Calculated properties

Y5Al2As (I4/mcm) was studied in r2SCAN, where its Y 4d electron count per atom (filled states) equals 2.1, its barycentre of the filled part of the Y 4d band referenced to the Fermi energy equals -1.69 eV, its Al 3p electron count per atom (filled states) equals 2.4, its barycentre of the filled part of the Al 3p band referenced to the Fermi energy equals -1.73 eV, its As 4s electron count per atom (filled states) equals 1.6 and its barycentre of the filled part of the As 4s band referenced to the Fermi energy equals -11.18 eV.

Within r2SCAN, tetragonal LaRhCuGa$_{2}$ (P4/nmm) is found to have a Cu 3d electron count per atom (filled states) of 9.7, a barycentre of the filled part of the Cu 3d band referenced to the Fermi energy of -3.36 eV, a Ga 4s electron count per atom (filled states) of 1.2, a barycentre of the filled part of the Ga 4s band referenced to the Fermi energy of -6.50 eV, a Ga 4p electron count per atom (filled states) of 2.2 and a barycentre of the filled part of the Ga 4p band referenced to the Fermi energy of -2.66 eV.

Within r2SCAN, hexagonal CaNi$_{4}$Zn (P$\bar{6}$m2) is found to have a Ni 3d electron count per atom (filled states) of 9.0, a barycentre of the filled part of the Ni 3d band referenced to the Fermi energy of -1.76 eV, a Zn 3d electron count per atom (filled states) of 10 and a barycentre of the filled part of the Zn 3d band referenced to the Fermi energy of -7.43 eV.

NbRuPdPt (Pmmm) was studied in r2SCAN, where its Nb 4d electron count per atom (filled states) equals 4.0, its barycentre of the filled part of the Nb 4d band referenced to the Fermi energy equals -3.37 eV, its Ru 4d electron count per atom (filled states) equals 7.3, its barycentre of the filled part of the Ru 4d band referenced to the Fermi energy equals -2.50 eV, its Pd 4d electron count per atom (filled states) equals 9.1 and its barycentre of the filled part of the Pd 4d band referenced to the Fermi energy equals -3.86 eV.